Crystal & Symmetry & Theory & Result \\
\hline
TaFe$_{3}$Ni$_{12}$ & P4/mmm, no. 123 & r²SCAN & surface energy γ of the lowest-energy face in its most stable termination 2.51 J/m2; WF of the most easily formed facet in its most stable termination 4.46 eV \\
Sr$_{2}$Si$_{3}$ & P2$_{1}$/m, no. 11 & r²SCAN & surface energy γ of the lowest-energy face in its most stable termination 0.47 J/m2; WF of the most easily formed facet in its most stable termination 1.64 eV \\
NaCl-type LaTe & - & r2SCAN+rVV10 & surface energy γ of the lowest-energy face in its most stable termination 0.58 J/m2; WF of the most easily formed facet in its most stable termination 3.00 eV \\
Sc4SbTe3 & I4/mmm & r2SCAN+rVV10 & surface energy γ of the lowest-energy face in its most stable termination 0.48 J/m2; WF of the most easily formed facet in its most stable termination 3.66 eV \\
Ca$_{3}$PdBi$_{2}$ & Pnma, no. 62 & r²SCAN & surface energy γ of the lowest-energy face in its most stable termination 0.56 J/m2 \\
Sc$_{2}$OsGa & P4/mmm, no. 123 & r²SCAN & surface energy γ of the lowest-energy face in its most stable termination 0.91 J/m2; WF of the most easily formed facet in its most stable termination 3.01 eV \\
ScTe & P6$_{3}$/mmc, no. 194 & r2SCAN+rVV10 & surface energy γ of the lowest-energy face in its most stable termination 0.61 J/m2; WF of the most easily formed facet in its most stable termination 4.24 eV \\
Sc$_{4}$Pt$_{3}$Ga & R-3m, no. 166 & r²SCAN & surface energy γ of the lowest-energy face in its most stable termination 1.18 J/m2; WF of the most easily formed facet in its most stable termination 2.53 eV \\
GdYPt & Pnma, no. 62 & r²SCAN & surface energy γ of the lowest-energy face in its most stable termination 0.97 J/m2; WF of the most easily formed facet in its most stable termination 2.91 eV \\
La$_{3}$AlGe$_{3}$ & Imm2, no. 44 & r2SCAN+rVV10 & surface energy γ of the lowest-energy face in its most stable termination 0.98 J/m2; WF of the most easily formed facet in its most stable termination 3.38 eV \\
La$_{3}$SnO$_{2}$ & I4/mmm, no. 139 & r²SCAN & surface energy γ of the lowest-energy face in its most stable termination 0.48 J/m2; WF of the most easily formed facet in its most stable termination 3.11 eV \\
antiperovskite Ce$_{3}$AlN & - & r²SCAN & surface energy γ of the lowest-energy face in its most stable termination 0.83 J/m2; WF of the most easily formed facet in its most stable termination 2.60 eV \\